formula & space group & theory & cell volume per atom [Å^3/atom] \\
\hline
PbCd3Te4 & Cm & r2SCAN+rVV10 & 35 \\
Ge$_5$Si$_3$C$_6$ & No. 8 & HISS & 13 \\
NiAuAgIn & I-4m2 & AM05 & 16 \\
Hf$_3$ZrC & No. 221 & vdW-DF-C09 & 19 \\
CsCl-type LaIn & No. 221 & MACE-MPA-0 (machine-learned potential) & 31 \\
Ca$_4$Sn$_2$Te$_7$Se & No. 6 & DFT-PBEsol & 31 \\
V2Ni3Pd & Pmm2 & SevenNet-0 (machine-learned potential) & 12 \\
Na$_3$Ag$_2$AuC$_6$ & No. 12 & optB88-vdW & 18 \\